{"formula": "Sc2Se3", "sg": "C2/c", "case": "neutral Se interstitial, 30-atom cell, Se-rich", "xc": "DFT (LDA)", "remark": "doubtful: it includes the strain energy of another functional's geometry", "defect formation enthalpy ΔH_f [eV]": 0.74}
{"formula": "Ca2LaAgF8", "sg": "I4/mmm", "case": "neutral Ag-on-Ca antisite, 24-atom cell, from the pure elements", "xc": "DFT-r2SCAN", "defect formation enthalpy ΔH_f [eV]": 8.95}
{"formula": "Mg-Pd-Au-Bi compound Mg2Pd4AuBi", "sg": "R-3m, no. 166", "case": "point defect Mg_Bi^0, 32-atom cell, from the pure elements", "xc": "DFT-r2SCAN", "defect formation enthalpy ΔH_f [eV]": -1.00}
{"formula": "sodium hexachloromolybdate(III)", "sg": "P-31c, no. 163", "case": "point defect V_Na^0 (site 2 of 2), 40-atom cell, from the pure elements", "xc": "r2SCAN+rVV10", "defect formation enthalpy ΔH_f [eV]": 3.62}
{"formula": "lanthanum palladium silicide La2PdSi3", "sg": "P6/mmm, no. 191", "case": "point defect V_Pd^0, 24-atom cell, from the pure elements", "xc": "r2SCAN+SOC", "defect formation enthalpy ΔH_f [eV]": 2.36}
{"formula": "Y3Rh4In7", "sg": "P-1", "case": "neutral Y-on-Rh antisite (9-fold site), 28-atom cell, from the pure elements", "xc": "DFT-PBEsol", "defect formation enthalpy ΔH_f [eV]": 1.71}
{"formula": "rubidium sodium iodide RbNa4I5", "sg": "C2/m, no. 12", "case": "point defect I_Na^0 (site 1 of 2), 30-atom cell, from the pure elements", "xc": "r2SCAN+rVV10", "remark": "doubtful: it includes the strain energy of another functional's geometry", "defect formation enthalpy ΔH_f [eV]": 3.01}
{"formula": "cesium bromodiiodide", "sg": "Pnma, no. 62", "case": "point defect Br_i^0, 32-atom cell, from the pure elements", "xc": "DFT-PBEsol", "remark": "doubtful: the cell, or its vacuum, may be too small for this result", "defect formation enthalpy ΔH_f [eV]": 0.05}
{"formula": "pseudo-hollandite TlCr5Se8", "case": "point defect Se_Cr^0 (site 1 of 3), 28-atom cell, from the pure elements", "xc": "SCAN+rVV10", "remark": "doubtful: it includes the strain energy of another functional's geometry", "defect formation enthalpy ΔH_f [eV]": 3.45}
{"formula": "vanadium tin oxide V2SnO6", "sg": "P-31m, no. 162", "case": "point defect Li_i^0, 27-atom cell, from the pure elements", "xc": "WC", "remark": "doubtful: it includes the strain energy of another functional's geometry", "defect formation enthalpy ΔH_f [eV]": -1.17}
{"formula": "Ti-Hg-Cd compound TiHg2Cd", "sg": "P4/mmm, no. 123", "case": "point defect Hg_Ti^0, 32-atom cell, from the pure elements", "xc": "r2SCAN+D3(BJ)-ATM", "remark": "doubtful: it includes the strain energy of another functional's geometry", "defect formation enthalpy ΔH_f [eV]": 0.74}
{"formula": "hafnium titanium silicide Hf3Ti5Si8", "sg": "Pm, no. 6", "case": "point defect Ti_Hf^0 (site 1 of 3), 32-atom cell, from the pure elements", "xc": "DFT-PBEsol", "defect formation enthalpy ΔH_f [eV]": 0.11}